Crystal & Space group & System & Method & Conduction band minimum below the vacuum level [eV] \\
\hline
YCu3P2 & P-3m1 & (11-20) surface, 3.9 Å film & DFT-PBEsol & 4.12 \\